We ran one-shot HSE06 on r2SCAN+rVV10 orbitals and geometries on a slab model of the orthorhombic Pca21 Hf0.5Zr0.5O2 (101) surface (free-standing, 8 cation layers) (spontaneous polarization along c, Hf and Zr on alternating atomic planes, 1 × 2 lateral cell, positive face gains and negative face loses 1 O²⁻ per 74 Å²) (remark: this method missed its lab check; the k-mesh can miss a band edge) and found that its ionization energy from the bulk VBM at the positive polar surface is 7.83 eV and its ionisation potential from the bulk valence band maximum at the negatively polarised face is 7.14 eV.